Relaxed structures from a DFT study of SiH2Cl2 adsorbed on GaAs(110), with one OH on each top Ga and one H on each top As

They can include metastable forms and reference structures, such as a clean host or a free molecule. Learned potentials proposed many of the starting structures, and made any amorphous part.

A slab (As30Cl2Ga30H26O12Si), relaxed in r2SCAN+rVV10 with the first 42 atoms held:
101
Lattice="11.9803 0 0 0 11.2952 0 0 0 33" pbc="T T F"
H 0.693 4.458 5.005
H 4.683 4.457 5.003
H 8.671 4.458 5
H 0.688 10.106 5.002
H 4.677 10.106 5
H 8.676 10.107 5.001
O 3.862 4.509 5.504
O 7.853 4.507 5.505
O 11.853 4.505 5.507
O 3.858 10.156 5.505
O 7.857 10.155 5.505
O 11.848 10.156 5.504
H 2.028 2.266 5.864
H 6.022 2.264 5.863
H 10.014 2.266 5.864
H 2.027 7.912 5.863
H 6.022 7.912 5.863
H 10.016 7.911 5.863
Ga 0.007 5.607 6.942
Ga 4 5.609 6.94
Ga 7.993 5.608 6.941
Ga 0.006 11.257 6.94
Ga 3.999 11.257 6.94
Ga 7.994 11.256 6.94
As 2.003 1.36 7.065
As 5.997 1.359 7.064
As 9.991 1.36 7.066
As 2.004 7.007 7.065
As 5.997 7.007 7.065
As 9.991 7.006 7.065
Ga 1.995 2.848 9.015
Ga 5.989 2.847 9.014
Ga 9.982 2.848 9.015
As 0 4.254 8.992
As 3.993 4.253 8.988
As 7.986 4.253 8.988
Ga 1.995 8.495 9.015
Ga 5.989 8.495 9.014
Ga 9.983 8.493 9.014
As -0.001 9.901 8.988
As 3.993 9.901 8.988
As 7.987 9.9 8.988
Ga 0.008 -0.001 10.991
As 2.002 1.41 11.001
As 5.987 1.412 10.982
As 9.984 1.403 10.987
Ga 0.002 5.642 11.004
Ga 3.973 5.66 10.988
Ga 8 5.673 10.972
As 1.988 7.078 11.006
As 5.986 7.063 10.991
As 9.995 7.078 10.995
Ga 3.992 11.283 11.006
Ga 7.985 11.294 10.995
Ga 5.99 2.936 12.883
Ga 1.993 2.799 13.014
Ga 9.958 2.819 12.97
As 11.969 4.203 12.989
As 3.958 4.261 12.985
As 8.008 4.28 12.957
Ga 1.977 8.475 13.02
Ga 6.013 8.464 12.991
Ga 9.996 8.519 12.971
As 0.011 9.918 13.003
As 4.004 9.867 13.021
As 7.985 9.909 13.013
As 6.027 1.52 14.832
As 9.985 1.355 14.943
As 1.98 6.944 14.944
As 6.022 6.955 14.921
As 10.005 7.027 14.895
Ga 7.937 0.034 15.024
Ga 4.115 0.055 14.958
As 2.007 1.299 14.999
Ga 8.041 5.591 15.032
Ga 11.953 5.557 15.014
Ga 4.01 5.573 15.053
Ga 11.951 11.197 15.1
H 9.988 2.281 16.127
H 5.978 2.394 16.053
H 6.045 7.863 16.117
H 10.067 7.922 16.103
H 2.065 2.241 16.172
H 1.885 7.807 16.172
O 3.966 4.326 16.367
O 8.085 4.447 16.433
O 11.729 4.391 16.393
O 11.551 9.989 16.37
H 2.401 9.913 16.514
O 4.593 10.327 16.488
O 7.382 10.341 16.468
H 5.559 10.311 16.691
H 8.962 4.434 16.834
H 8.074 10.009 17.047
H 0.153 9.909 17.144
H 0.232 4.639 17.187
H 4.224 4.675 17.226
Si 3.268 9.827 17.718
Cl 4.296 8.065 18.177
H 3.587 10.961 18.599
Cl 1.456 9.27 18.875

A slab (As30Cl2Ga30H26O12Si), relaxed in r2SCAN+rVV10 with the first 42 atoms held:
101
Lattice="11.9803 0 0 0 11.2952 0 0 0 33" pbc="T T F"
H 0.693 4.458 5.005
H 4.683 4.457 5.003
H 8.671 4.458 5
H 0.688 10.106 5.002
H 4.677 10.106 5
H 8.676 10.107 5.001
O 3.862 4.509 5.504
O 7.853 4.507 5.505
O 11.853 4.505 5.507
O 3.858 10.156 5.505
O 7.857 10.155 5.505
O 11.848 10.156 5.504
H 2.028 2.266 5.864
H 6.022 2.264 5.863
H 10.014 2.266 5.864
H 2.027 7.912 5.863
H 6.022 7.912 5.863
H 10.016 7.911 5.863
Ga 0.007 5.607 6.942
Ga 4 5.609 6.94
Ga 7.993 5.608 6.941
Ga 0.006 11.257 6.94
Ga 3.999 11.257 6.94
Ga 7.994 11.256 6.94
As 2.003 1.36 7.065
As 5.997 1.359 7.064
As 9.991 1.36 7.066
As 2.004 7.007 7.065
As 5.997 7.007 7.065
As 9.991 7.006 7.065
Ga 1.995 2.848 9.015
Ga 5.989 2.847 9.014
Ga 9.982 2.848 9.015
As 0 4.254 8.992
As 3.993 4.253 8.988
As 7.986 4.253 8.988
Ga 1.995 8.495 9.015
Ga 5.989 8.495 9.014
Ga 9.983 8.493 9.014
As -0.001 9.901 8.988
As 3.993 9.901 8.988
As 7.987 9.9 8.988
Ga 3.973 0.013 10.988
Ga 8 0.025 10.971
As 1.987 1.43 11.005
As 5.986 1.415 10.991
As 9.994 1.43 10.995
Ga 0.008 5.648 10.993
Ga 3.991 5.636 11.005
Ga 7.984 5.646 10.995
As 2.002 7.058 11.002
As 5.986 7.06 10.982
As 9.983 7.051 10.987
Ga 0.001 11.289 11.001
Ga 5.989 8.583 12.883
Ga 1.977 2.827 13.018
Ga 6.013 2.818 12.99
Ga 9.996 2.869 12.973
As 4.003 4.22 13.019
As 0.01 4.269 13.004
As 7.985 4.261 13.014
Ga 1.992 8.447 13.014
Ga 9.957 8.467 12.97
As 3.958 9.91 12.985
As 8.007 9.928 12.957
As 11.969 9.851 12.986
As 6.025 7.167 14.832
As 1.979 1.296 14.942
As 6.021 1.31 14.92
As 10.005 1.375 14.897
As 9.984 7.003 14.944
Ga 4.113 5.702 14.956
Ga 7.935 5.681 15.024
As 2.005 6.948 14.998
Ga 8.038 11.238 15.032
Ga 11.955 11.202 15.013
Ga 11.951 5.548 15.1
Ga 4.01 11.222 15.053
H 6.044 2.217 16.115
H 10.067 2.271 16.105
H 9.987 7.928 16.128
H 5.976 8.041 16.053
H 1.885 2.162 16.168
H 2.065 7.889 16.171
O 11.553 4.336 16.367
O 3.969 9.975 16.367
O 11.74 10.033 16.389
O 8.07 10.095 16.434
H 2.395 4.271 16.515
O 4.589 4.676 16.484
O 7.379 4.694 16.468
H 5.555 4.662 16.688
H 8.941 10.081 16.846
H 8.07 4.36 17.047
H 0.151 4.266 17.146
H 0.251 10.278 17.179
H 4.251 10.318 17.221
Si 3.264 4.185 17.718
Cl 4.281 2.416 18.174
H 3.593 5.319 18.595
Cl 1.452 3.646 18.882

A slab (As30Cl2Ga30H26O12Si), relaxed in r2SCAN+rVV10 with the first 42 atoms held:
101
Lattice="11.9803 0 0 0 11.2952 0 0 0 33" pbc="T T F"
H 0.693 4.458 5.005
H 4.683 4.457 5.003
H 8.671 4.458 5
H 0.688 10.106 5.002
H 4.677 10.106 5
H 8.676 10.107 5.001
O 3.862 4.509 5.504
O 7.853 4.507 5.505
O 11.853 4.505 5.507
O 3.858 10.156 5.505
O 7.857 10.155 5.505
O 11.848 10.156 5.504
H 2.028 2.266 5.864
H 6.022 2.264 5.863
H 10.014 2.266 5.864
H 2.027 7.912 5.863
H 6.022 7.912 5.863
H 10.016 7.911 5.863
Ga 0.007 5.607 6.942
Ga 4 5.609 6.94
Ga 7.993 5.608 6.941
Ga 0.006 11.257 6.94
Ga 3.999 11.257 6.94
Ga 7.994 11.256 6.94
As 2.003 1.36 7.065
As 5.997 1.359 7.064
As 9.991 1.36 7.066
As 2.004 7.007 7.065
As 5.997 7.007 7.065
As 9.991 7.006 7.065
Ga 1.995 2.848 9.015
Ga 5.989 2.847 9.014
Ga 9.982 2.848 9.015
As 0 4.254 8.992
As 3.993 4.253 8.988
As 7.986 4.253 8.988
Ga 1.995 8.495 9.015
Ga 5.989 8.495 9.014
Ga 9.983 8.493 9.014
As -0.001 9.901 8.988
As 3.993 9.901 8.988
As 7.987 9.9 8.988
As 1.997 1.406 10.997
As 5.99 1.41 10.98
As 9.982 1.399 10.986
Ga 0.002 5.645 11.001
Ga 3.973 5.667 10.981
Ga 8.002 5.679 10.972
As 1.987 7.082 11.008
As 5.987 7.068 10.997
As 9.997 7.083 11
Ga 0.005 11.285 11.001
Ga 3.99 11.288 10.996
Ga 7.986 11.288 10.997
Ga 5.997 2.939 12.875
Ga 1.989 2.789 13.01
Ga 9.955 2.82 12.965
As 3.958 4.249 12.959
As 11.968 4.196 12.976
As 8.009 4.291 12.961
Ga 1.979 8.479 13.025
Ga 6.001 8.479 12.996
Ga 9.998 8.508 12.992
As 0.011 9.917 13.029
As 3.997 9.882 13.008
As 7.987 9.905 13.02
As 6.04 1.533 14.827
Ga 4.122 0.084 14.931
As 9.99 1.364 14.941
As 1.983 6.92 14.928
As 5.994 6.962 14.928
As 10.008 7.001 14.917
Ga 7.947 0.039 15.021
As 2.014 1.317 15.008
Ga 4.003 5.54 15.026
Ga 11.966 5.529 15.009
Ga 8.016 5.597 15.043
Ga 11.961 11.217 15.129
H 5.985 2.404 16.048
H 9.984 2.296 16.121
H 5.997 7.852 16.14
H 10.075 7.902 16.122
H 2.087 2.267 16.17
H 1.88 7.726 16.197
O 3.958 4.286 16.333
O 11.802 4.354 16.383
O 7.945 4.457 16.447
H 2.461 9.818 16.35
O 4.64 10.29 16.404
O 11.499 10.107 16.463
O 7.412 10.324 16.459
H 5.598 10.318 16.644
H 8.773 4.438 16.939
H 0.198 9.815 17.093
H 8.1 10.12 17.101
H 0.333 4.603 17.16
H 4.355 4.567 17.163
Si 3.318 9.717 17.564
H 4.215 8.642 18.031
Cl 1.579 8.743 18.583
Cl 3.322 0.165 18.686

A slab (As30Cl2Ga30H26O12Si), relaxed in r2SCAN+rVV10 with the first 42 atoms held:
101
Lattice="11.9803 0 0 0 11.2952 0 0 0 33" pbc="T T F"
H 0.693 4.458 5.005
H 4.683 4.457 5.003
H 8.671 4.458 5
H 0.688 10.106 5.002
H 4.677 10.106 5
H 8.676 10.107 5.001
O 3.862 4.509 5.504
O 7.853 4.507 5.505
O 11.853 4.505 5.507
O 3.858 10.156 5.505
O 7.857 10.155 5.505
O 11.848 10.156 5.504
H 2.028 2.266 5.864
H 6.022 2.264 5.863
H 10.014 2.266 5.864
H 2.027 7.912 5.863
H 6.022 7.912 5.863
H 10.016 7.911 5.863
Ga 0.007 5.607 6.942
Ga 4 5.609 6.94
Ga 7.993 5.608 6.941
Ga 0.006 11.257 6.94
Ga 3.999 11.257 6.94
Ga 7.994 11.256 6.94
As 2.003 1.36 7.065
As 5.997 1.359 7.064
As 9.991 1.36 7.066
As 2.004 7.007 7.065
As 5.997 7.007 7.065
As 9.991 7.006 7.065
Ga 1.995 2.848 9.015
Ga 5.989 2.847 9.014
Ga 9.982 2.848 9.015
As 0 4.254 8.992
As 3.993 4.253 8.988
As 7.986 4.253 8.988
Ga 1.995 8.495 9.015
Ga 5.989 8.495 9.014
Ga 9.983 8.493 9.014
As -0.001 9.901 8.988
As 3.993 9.901 8.988
As 7.987 9.9 8.988
Ga 7.998 0.004 10.984
As 1.982 1.415 10.983
As 5.984 1.388 10.975
As 9.997 1.407 11.004
Ga 7.994 5.642 10.999
Ga 4.009 5.683 10.965
Ga 11.962 5.663 10.991
As 1.992 7.071 11.004
As 6.006 7.081 10.991
As 9.979 7.081 11
Ga 0 11.264 11.029
Ga 3.976 11.293 10.993
Ga 5.969 2.801 12.95
Ga 1.99 2.971 12.858
As 4.028 4.276 12.935
Ga 10.005 2.801 13.012
As 7.976 4.176 12.964
As 11.943 4.296 13.005
Ga 2.01 8.445 13.033
Ga 5.996 8.529 12.96
Ga 9.959 8.468 13.018
As 3.978 9.905 13.009
As 7.998 9.916 12.989
As 0.012 9.871 13.082
As 2.07 1.573 14.806
As 6.029 1.348 14.936
As 9.89 6.923 14.921
As 5.985 7.029 14.868
Ga 0.166 0.113 15.007
Ga 3.968 0.064 14.982
As 10.022 1.315 15.011
Ga 7.906 5.529 14.974
Ga 4.051 5.555 15.022
As 2.017 6.904 14.962
Ga 11.931 5.575 15.128
Ga 8.005 11.202 15.072
H 2.044 2.442 16.032
H 6.015 2.276 16.117
H 9.684 7.788 16.128
H 6.061 7.896 16.096
H 11.71 8.572 16.069
H 10.042 2.26 16.181
H 2.168 7.803 16.16
O 11.899 4.242 16.346
O 4.222 4.399 16.401
O 7.637 4.404 16.384
O 7.761 10.009 16.406
O 3.436 10.361 16.438
O 0.763 10.569 16.611
H 5.128 4.421 16.737
H 1.76 10.557 16.663
H 8.474 10.004 17.057
H 8.171 4.628 17.153
H 11.924 4.619 17.235
H 4.067 10.289 17.16
Si 0.08 9.051 17.42
Cl 11.448 7.036 18.226
H 1.335 8.954 18.187
Cl 10.503 10.125 18.307

A slab (As30Cl2Ga30H26O12Si), relaxed in r2SCAN+rVV10 with the first 42 atoms held:
101
Lattice="11.9803 0 0 0 11.2952 0 0 0 33" pbc="T T F"
H 0.693 4.458 5.005
H 4.683 4.457 5.003
H 8.671 4.458 5
H 0.688 10.106 5.002
H 4.677 10.106 5
H 8.676 10.107 5.001
O 3.862 4.509 5.504
O 7.853 4.507 5.505
O 11.853 4.505 5.507
O 3.858 10.156 5.505
O 7.857 10.155 5.505
O 11.848 10.156 5.504
H 2.028 2.266 5.864
H 6.022 2.264 5.863
H 10.014 2.266 5.864
H 2.027 7.912 5.863
H 6.022 7.912 5.863
H 10.016 7.911 5.863
Ga 0.007 5.607 6.942
Ga 4 5.609 6.94
Ga 7.993 5.608 6.941
Ga 0.006 11.257 6.94
Ga 3.999 11.257 6.94
Ga 7.994 11.256 6.94
As 2.003 1.36 7.065
As 5.997 1.359 7.064
As 9.991 1.36 7.066
As 2.004 7.007 7.065
As 5.997 7.007 7.065
As 9.991 7.006 7.065
Ga 1.995 2.848 9.015
Ga 5.989 2.847 9.014
Ga 9.982 2.848 9.015
As 0 4.254 8.992
As 3.993 4.253 8.988
As 7.986 4.253 8.988
Ga 1.995 8.495 9.015
Ga 5.989 8.495 9.014
Ga 9.983 8.493 9.014
As -0.001 9.901 8.988
As 3.993 9.901 8.988
As 7.987 9.9 8.988
Ga 3.978 0.009 10.989
Ga 7.994 0.021 10.972
As 1.99 1.423 10.997
As 5.985 1.418 10.999
As 9.993 1.416 10.992
Ga 3.993 5.649 10.993
Ga 7.989 5.645 10.998
Ga 11.976 5.657 10.985
As 1.997 7.063 11.003
As 5.99 7.063 10.983
As 9.98 7.065 10.995
Ga 0.004 11.28 11.007
Ga 5.992 8.553 12.913
Ga 5.995 2.843 12.988
Ga 9.982 2.827 12.985
Ga 1.992 2.866 12.971
As 11.966 4.246 12.968
As 4.002 4.258 13.004
As 7.992 4.251 13.011
Ga 1.988 8.441 13.026
Ga 9.979 8.476 12.991
As 0.004 9.875 13.017
As 3.964 9.897 12.99
As 8.003 9.912 12.954
As 6.007 1.331 14.928
As 9.996 1.33 14.933
As 1.983 1.403 14.921
As 6.012 7.124 14.856
Ga 3.965 0.007 14.992
Ga 11.952 5.53 15.035
Ga 4.093 5.655 15.024
Ga 7.942 5.664 15.024
As 1.996 6.917 14.987
As 9.989 6.996 14.954
Ga 8.007 11.203 15.017
Ga 0.031 11.238 15.062
H 5.988 2.223 16.139
H 10.022 2.249 16.125
H 9.998 7.925 16.137
H 6.032 8.014 16.066
H 2.011 2.269 16.154
H 1.976 7.831 16.18
O 11.77 4.261 16.314
O 7.999 9.921 16.297
O 4.453 4.584 16.47
O 7.484 4.625 16.458
O 0.027 10.12 16.483
H 5.406 4.572 16.664
Cl 3.823 10.03 16.78
H 8.222 4.358 17.014
H 0.86 10.156 16.966
H 0.141 4.556 17.163
H 8.238 10.237 17.173
H 3.487 3.799 17.421
O 2.815 3.338 18.007
Cl 1.256 5.812 18.896
Si 2.359 4.097 19.352
H 1.452 3.215 20.106
H 3.485 4.588 20.175

A slab (As30Cl2Ga30H26O12Si), relaxed in r2SCAN+rVV10 with the first 42 atoms held:
101
Lattice="11.9803 0 0 0 11.2952 0 0 0 33" pbc="T T F"
H 0.693 4.458 5.005
H 4.683 4.457 5.003
H 8.671 4.458 5
H 0.688 10.106 5.002
H 4.677 10.106 5
H 8.676 10.107 5.001
O 3.862 4.509 5.504
O 7.853 4.507 5.505
O 11.853 4.505 5.507
O 3.858 10.156 5.505
O 7.857 10.155 5.505
O 11.848 10.156 5.504
H 2.028 2.266 5.864
H 6.022 2.264 5.863
H 10.014 2.266 5.864
H 2.027 7.912 5.863
H 6.022 7.912 5.863
H 10.016 7.911 5.863
Ga 0.007 5.607 6.942
Ga 4 5.609 6.94
Ga 7.993 5.608 6.941
Ga 0.006 11.257 6.94
Ga 3.999 11.257 6.94
Ga 7.994 11.256 6.94
As 2.003 1.36 7.065
As 5.997 1.359 7.064
As 9.991 1.36 7.066
As 2.004 7.007 7.065
As 5.997 7.007 7.065
As 9.991 7.006 7.065
Ga 1.995 2.848 9.015
Ga 5.989 2.847 9.014
Ga 9.982 2.848 9.015
As 0 4.254 8.992
As 3.993 4.253 8.988
As 7.986 4.253 8.988
Ga 1.995 8.495 9.015
Ga 5.989 8.495 9.014
Ga 9.983 8.493 9.014
As -0.001 9.901 8.988
As 3.993 9.901 8.988
As 7.987 9.9 8.988
Ga 0.011 0.017 10.977
Ga 7.976 0.007 10.99
As 2.005 1.423 10.999
As 5.984 1.423 10.997
As 9.982 1.413 10.995
Ga 0 5.645 11.003
Ga 3.99 5.65 10.988
Ga 7.99 5.653 10.988
As 1.996 7.062 10.997
As 5.989 7.061 10.995
As 9.986 7.066 10.986
Ga 3.994 11.287 11.004
Ga 9.978 8.546 12.925
Ga 9.992 2.825 12.988
Ga 2.003 2.852 12.985
Ga 5.985 2.878 12.962
As 8.005 4.248 12.986
As 3.987 4.272 12.996
As 11.977 4.252 13.016
Ga 1.986 8.46 13.001
Ga 6.002 8.451 13.005
As 0.017 9.903 12.96
As 3.996 9.863 13.008
As 7.965 9.911 12.993
As 1.986 1.348 14.93
As 9.98 1.321 14.934
As 5.996 1.396 14.906
As 9.994 7.11 14.873
Ga 11.926 5.646 15.044
Ga 8.066 5.653 14.988
As 6 6.944 14.96
As 1.987 6.985 14.969
Ga 11.976 11.202 15.018
Ga 4.01 11.291 14.989
Ga 3.974 5.565 15.092
Ga 7.959 11.24 15.062
H 2.06 2.249 16.134
H 10.012 2.23 16.132
H 5.948 2.264 16.135
H 1.963 7.917 16.15
H 6.048 7.861 16.147
H 9.963 8.003 16.08
O 0.024 9.918 16.294
O 3.776 4.366 16.422
O 8.269 4.562 16.459
O 11.513 4.588 16.473
O 7.955 10.112 16.473
H 9.19 4.534 16.754
Cl 4.161 10.041 16.791
H 4.589 4.261 16.945
H 7.11 10.116 16.937
H 0.28 4.407 17.052
H 11.896 10.245 17.192
H 7.042 4.348 17.425
O 6.19 4.242 17.946
Cl 5.394 7.042 18.871
Si 6.012 5.118 19.303
H 7.285 5.246 20.044
H 4.943 4.5 20.107

A slab (As30Cl2Ga30H26O12Si), relaxed in r2SCAN+rVV10 with the first 42 atoms held:
101
Lattice="11.9803 0 0 0 11.2952 0 0 0 33" pbc="T T F"
H 0.693 4.458 5.005
H 4.683 4.457 5.003
H 8.671 4.458 5
H 0.688 10.106 5.002
H 4.677 10.106 5
H 8.676 10.107 5.001
O 3.862 4.509 5.504
O 7.853 4.507 5.505
O 11.853 4.505 5.507
O 3.858 10.156 5.505
O 7.857 10.155 5.505
O 11.848 10.156 5.504
H 2.028 2.266 5.864
H 6.022 2.264 5.863
H 10.014 2.266 5.864
H 2.027 7.912 5.863
H 6.022 7.912 5.863
H 10.016 7.911 5.863
Ga 0.007 5.607 6.942
Ga 4 5.609 6.94
Ga 7.993 5.608 6.941
Ga 0.006 11.257 6.94
Ga 3.999 11.257 6.94
Ga 7.994 11.256 6.94
As 2.003 1.36 7.065
As 5.997 1.359 7.064
As 9.991 1.36 7.066
As 2.004 7.007 7.065
As 5.997 7.007 7.065
As 9.991 7.006 7.065
Ga 1.995 2.848 9.015
Ga 5.989 2.847 9.014
Ga 9.982 2.848 9.015
As 0 4.254 8.992
As 3.993 4.253 8.988
As 7.986 4.253 8.988
Ga 1.995 8.495 9.015
Ga 5.989 8.495 9.014
Ga 9.983 8.493 9.014
As -0.001 9.901 8.988
As 3.993 9.901 8.988
As 7.987 9.9 8.988
Ga 0.006 0.015 10.981
Ga 7.981 0.009 10.989
As 2.004 1.423 10.995
As 5.984 1.416 10.982
As 9.983 1.42 10.998
Ga 7.988 5.638 11.004
Ga 3.999 5.656 10.988
Ga 11.974 5.651 10.996
As 1.995 7.057 10.992
As 5.998 7.063 11
As 9.978 7.064 10.986
Ga 3.993 11.284 11.003
Ga 9.976 8.548 12.921
Ga 5.99 2.825 12.97
Ga 9.993 2.821 13.002
Ga 1.99 2.866 12.968
As 4.003 4.249 12.988
As 7.993 4.234 13.016
As 11.971 4.263 13.01
Ga 1.983 8.48 12.973
Ga 6.01 8.472 12.998
As 0.01 9.911 12.972
As 3.995 9.865 13.002
As 7.973 9.923 12.998
As 5.98 1.336 14.901
As 10.011 1.322 14.948
As 2.006 1.368 14.888
As 1.99 6.997 14.942
As 9.987 7.11 14.869
Ga 4.003 5.63 15.002
Ga 8.075 5.616 15.048
Ga 11.923 5.656 15.037
As 6.032 6.976 14.968
Ga 0.039 11.231 15.038
Ga 3.986 11.235 15.029
Ga 7.992 11.251 15.068
H 2.021 2.247 16.11
H 10.049 2.227 16.146
H 5.921 2.274 16.067
H 2.05 7.905 16.138
H 9.982 8.003 16.078
H 6.006 7.893 16.159
O 7.929 10.005 16.38
O 3.783 10.074 16.412
O 8.398 4.548 16.508
O 11.496 4.617 16.475
O 0.121 10.102 16.45
H 9.346 4.595 16.717
Cl 3.958 4.354 16.79
H 1.008 10.097 16.828
H 0.25 4.4 17.056
H 7.947 3.165 17.244
H 4.302 10.332 17.182
H 8.182 10.36 17.238
O 7.833 2.291 17.715
Cl 5.145 1.2 18.671
Si 6.938 2.187 19.055
H 6.569 3.507 19.605
H 7.629 1.33 20.037
